Calculated properties

Formula & Symmetry & Case & Method & Result \\
\hline
orthorhombic Nb$_2$Ru$_5$Ta$_2$ & Immm & - & r2SCAN meta-GGA & density 12.50 g/cm³; mean distance to the nearest neighbour 2.646 Å; lattice constant a 3.973 Å; lattice constant b 8.385 Å; lattice constant c 8.400 Å; mean distance from the Ru site to its 12 nearest neighbours 2.761 Å \\
Sc2Al3InN6 & P1 & - & DFT (PBEsol) & density 4.123 g/cm³; mean distance to the nearest neighbour 1.948 Å; lattice constant a 5.613 Å; lattice constant b 5.660 Å; lattice constant c 5.682 Å; mean distance from the Sc site to its 4 nearest neighbours 2.086 Å \\
TmMn2Sn2 & I4/mmm & - & DFT (PBEsol) & density 8.583 g/cm³; mean distance to the nearest neighbour 2.706 Å; lattice constant a 4.075 Å; lattice constant c 12.03 Å; mean distance from the Sn site to its 5 nearest neighbours 2.634 Å \\
cubic AgAlPdZn & F$\bar{4}$3m & - & r2SCAN meta-GGA & density 8.594 g/cm³; mean distance to the nearest neighbour 2.680 Å; lattice constant a 6.188 Å; mean distance from the Al site to its 8 nearest neighbours 2.680 Å \\
tetragonal Mn$_3$Ni & P$\bar{4}$m2 & - & DFT (PBEsol) & density 8.909 g/cm³; mean distance to the nearest neighbour 2.440 Å; lattice constant a 3.469 Å; lattice constant c 3.461 Å; mean distance from the Ni site to its 12 nearest neighbours 2.451 Å \\
Heusler InNi$_2$U & - & under biaxial strain of +2.4% in the (001) plane & r2SCAN meta-GGA & density 11.46 g/cm³; mean distance to the nearest neighbour 2.808 Å; shortest distance from Ni to its first shell of neighbours 2.808 Å; longest distance from Ni to its first shell of neighbours 2.808 Å; strain normal to the (001) plane -1.893 % \\
orthorhombic Sb$_3$Sc$_3$TeY & Imma & - & r2SCAN meta-GGA & density 5.561 g/cm³; mean distance to the nearest neighbour 2.964 Å; lattice constant a 8.453 Å; lattice constant b 11.97 Å; lattice constant c 8.458 Å \\
monoclinic MoNaSe$_3$W$_2$ & P2$_1$/m & - & r2SCAN meta-GGA & density 7.961 g/cm³; mean distance to the nearest neighbour 2.728 Å; lattice constant a 8.794 Å; lattice constant b 4.478 Å; lattice constant c 8.834 Å; β of the conventional cell 119.8 ° \\
NbSn3S5Se3 & Cm & - & r2SCAN meta-GGA & density 4.726 g/cm³; mean distance to the nearest neighbour 2.548 Å; lattice constant a 12.91 Å; lattice constant b 7.593 Å; lattice constant c 7.396 Å; β of the conventional cell 124.9 ° \\
orthorhombic Au$_3$F$_7$Fe & Cmmm & - & r2SCAN meta-GGA & density 7.244 g/cm³; mean distance to the nearest neighbour 1.992 Å; lattice constant a 6.398 Å; lattice constant b 14.51 Å; lattice constant c 3.850 Å; mean distance from the Au site to its first shell of neighbours 2.666 Å \\
hexagonal CoNi$_3$ & P6$_3$/mmc & - & DFT (PBEsol) & density 9.386 g/cm³; mean distance to the nearest neighbour 2.441 Å; lattice constant a 4.898 Å; lattice constant c 4.003 Å; mean distance from the Co site to its 12 nearest neighbours 2.448 Å \\
orthorhombic B$_4$Fe$_4$La$_2$Rh & Fmmm & - & DFT (PBEsol) & density 7.866 g/cm³; mean distance to the nearest neighbour 2.183 Å; lattice constant a 5.169 Å; lattice constant b 9.802 Å; lattice constant c 10.79 Å; mean distance from the Fe site to its 4 nearest neighbours 2.022 Å \\